{"formula": "gas-phase ion-pair formation e⁻ + BiMe → Bi⁺ + CH3⁻ + e⁻", "xc": "PBE0-D3(BJ)//ωB97X-D3(BJ)", "remark": "not checked against measurements; an atom's spin-orbit lowering may be too small", "thermodynamic threshold (T = 0 K) [eV]": 9.24}
{"formula": "gas-phase dissociative ionization e⁻ + TiCpCl3 → TiCl3 + Cp⁺ + 2 e⁻", "xc": "r²SCAN-D4//ωB97X-D3(BJ)", "remark": "not checked against measurements", "thermodynamic threshold (T = 0 K) [eV]": 11.41}
{"formula": "TiN", "sg": "Fm-3m", "case": "freestanding 1.91 nm (100) film, 9-layer slab", "xc": "RPBE on rescaled r²SCAN geometries", "remark": "this method missed its lab check on elements' work functions", "work function [eV]": 2.78}
{"formula": "decomposition of adsorbed SiICH2CHCH2 to adsorbed CH2CHCH2 and adsorbed SiI on Co/Si-terminated CoSi(100)", "xc": "harmonic transition-state theory on RPBE//rev-vdW-DF2", "log10 of the forward rate coefficient in s⁻¹ at 200 °C": 2.4, "log10 of the forward rate coefficient in s⁻¹ at 300 °C": 4.2, "log10 of the forward rate coefficient in s⁻¹ at 400 °C": 5.5, "log10 of the reverse reaction rate per site in s⁻¹ at unit coverages and 300 °C": 5.1}
{"formula": "ferroelectric t-PbZr0.5Ti0.5O3(001) (P4mm) between (001)-oriented copper plates with no voltage across them", "case": "17 cation planes thick, ending in PbO, ordered alloy, fcc Cu strained to fit the film, single domain, at the interface that the polarization points away from", "xc": "r²SCAN+rVV10", "remark": "not checked against measurements; an interface reacted", "interfacial O–Cu contact density (O in the film, Cu in the electrode) [per nm²]": 15.7, "shortest O(film)–Cu(electrode) distance [angstrom]": 1.97, "average O(film)–Cu(electrode) bond length [angstrom]": 2.06, "interfacial Pb–Cu contact density (Pb in the film, Cu in the electrode) [per nm²]": 12.6, "shortest Pb(film)–Cu(electrode) distance [angstrom]": 2.83, "average Pb(film)–Cu(electrode) bond length [angstrom]": 2.86}
{"formula": "non-crystalline In-Ga oxide of metal composition In:Ga = 1:5", "case": "Ga atom (neighbours O at 1.82, 1.88, 1.90, 1.91 and 2.34 Å; nearest metal Ga at 2.77 Å; 4.6 Å from the defect) at an O vacancy (charge +1; the missing O was bonded to 3 Ga; nearest metals Ga at 1.8 Å, Ga at 1.8 Å, Ga at 2.1 Å, Ga at 3.6 Å and Ga at 3.7 Å)", "xc": "LAK on r²SCAN geometries", "remark": "a learned potential made the glass; this form is never the stable one in HSE06", "s-channel spin population in the atom's projector augmented-wave sphere [electrons]": 0.005, "atomic p spin population (PAW sphere) [electrons]": 0.003, "d-orbital spin population in the atom's PAW sphere [electrons]": 0.001}
{"formula": "amorphous In-Ga-Zn oxide (In:Ga:Zn = 1:3:6)", "case": "O atom (bonded to 1 Ga and 2 Zn; 3.93 Å from the defect) at an O vacancy holding one H (charge -1; as H on metal; the missing O was bonded to 1 Ga and 2 Zn; nearest metals Ga at 1.5 Å, Zn at 1.7 Å, Zn at 1.8 Å, Zn at 2.7 Å and Ga at 3.3 Å)", "xc": "r²SCAN", "remark": "such values missed their lab check; a learned potential made the glass; metals trap two of the electrons, and in HSE06 such forms are almost never as stable as charge +1", "NQCC C_Q for ¹⁷O [MHz]": 5.59, "ηQ": 0.49}
{"formula": "InP (F-43m) with Se on 3.7% of the P sites (7.3×10²⁰ cm⁻³)", "case": "periodic array of neutral dopants, at the undoped r2SCAN+rVV10 lattice, no spin-orbit coupling", "xc": "TASK on r²SCAN geometries", "remark": "not checked against measurements", "calculated host bandgap before doping [eV]": 1.814}
{"formula": "BH3(ads) on F-precovered Ir(111) with an F areal density of 7.8 × 10^14 cm⁻²", "case": "cell cross-section 1.03 nm^2", "xc": "RPBE//rev-vdW-DF2", "remark": "the same calculation in rev-vdW-DF2 missed its lab check on clean surfaces", "ΔE_ads (negative for stable adsorption) [eV]": -2.19, "change in adsorption energy relative to the clean surface (positive = weaker binding) [eV]": -0.04}
{"formula": "bixbyite In2O3", "sg": "Ia-3", "case": "As substituting for O, most favourable atomic arrangement for each defect charge", "xc": "HSE", "remark": "not checked against measurements", "formation energy relative to the unstrained crystal at -1.5% hydrostatic volume strain, charge +1, Fermi energy at the valence band edge [meV]": 294, "formation energy relative to the unstrained crystal at +1.5% hydrostatic volume strain, charge +1, Fermi energy at the valence band edge [meV]": -290, "ΔEf at -2% biaxial strain in the (001) plane, lowest-energy defect orientation, q = +1, EF = E_VBM [meV]": 54, "ΔEf at +2% biaxial strain in the (001) plane, lowest-energy defect orientation, q = +1, EF = E_VBM [meV]": -582, "formation enthalpy change of the defect in charge state +1 with uniaxial loading along [110] to -1% strain, preferred orientation, Fermi energy at the valence-band edge [meV]": -27, "formation enthalpy change of the defect in charge state +1 with uniaxial loading along [110] to +1% strain, preferred orientation, Fermi energy at the valence-band edge [meV]": -148}
{"formula": "gaseous SiClF3", "xc": "PBE0-D3(BJ)", "Si–F distance [angstrom]": 1.57, "Si–Cl distance [angstrom]": 2.00}
{"formula": "the aqueous cleavage of the Si-O bond of Si((CH2)3NH2)(OH)2-OSiH3 (a cluster model of a low-k film or a silane's monolayer) by HF with H3O⁺", "case": "3 further explicit waters, etchant at 1 mol/L, its parts already together, associative path", "xc": "ωB97M-V/SMD//B3LYP-D4", "remark": "this method missed its lab check", "electronic energy ΔE of the product complex referenced to the free reactants [kJ mol⁻¹]": -132.0}
{"formula": "SiO2 model cluster SiF3-OSiH3 at the first transition state of its silicon–oxygen bond cleavage by H3PO4 in aqueous medium", "case": "3 further explicit waters, etchant at 1 mol/L, associative path; at this point: Si-O forms", "xc": "B3LYP-D4/C-PCM", "d(Si–O) for the bond to the leaving group [angstrom]": 1.601, "unsigned wavenumber of the imaginary mode [cm-1]": 149, "internuclear distance of the nascent Si–O bond [angstrom]": 2.266, "attack angle relative to the bond to the leaving group [deg]": 82}
{"formula": "fluorine–tungsten neutral-atom pair in isolation", "case": "lowest electronic state found, unrestricted calculation", "xc": "scalar-relativistic r²SCAN", "expectation value of S² at a separation of 0.2 Å": 0.76, "expectation value of S² at a separation of 0.25 Å": 0.76, "expectation value of S² at a separation of 0.3 Å": 0.77, "expectation value of S² at a separation of 0.35 Å": 0.76, "expectation value of S² at a separation of 0.4 Å": 0.76, "expectation value of S² at a separation of 0.45 Å": 0.76}
{"formula": "Cl⁻ formation via the gas-phase ion-pair process ZrCl + e → Cl⁻ + Zr⁺ + e", "xc": "r²SCAN-D4//ωB97X-D3(BJ)", "remark": "not checked against measurements; a ground state's spin is unsure; an atom's spin-orbit lowering may be too small", "thermodynamic threshold (T = 0 K) [eV]": 7.87}
{"formula": "dissociation of adsorbed CH3CH2CH2CH2 into adsorbed CH3CH2CHCH2 and H on Ru(0001)", "xc": "harmonic transition-state theory on RPBE//rev-vdW-DF2", "log10 of the forward rate coefficient in s⁻¹ at 200 °C": 11.5, "log10 of the forward rate coefficient in s⁻¹ at 300 °C": 11.8, "log10 of the forward rate coefficient in s⁻¹ at 400 °C": 12.0, "log10 of the reverse reaction rate per site in s⁻¹ at unit coverages and 300 °C": 8.1}